Calculated properties

[r2SCAN+rVV10] polar orthorhombic (Pca21) Hf0.5Zr0.5O2 with La on 6.25% of the cation sites and compensating vacancies on 1.56% of the O sites, (001) film at +3% biaxial strain, one quasi-random Hf15Zr15La2O63 cell: effective coordination number around La = 6.5, average length of bonds to La = 2.419 angstrom, effective coordination number around Hf = 6.3, average length of bonds to Hf = 2.140 angstrom, effective coordination number around Zr = 6.2, average length of bonds to Zr = 2.146 angstrom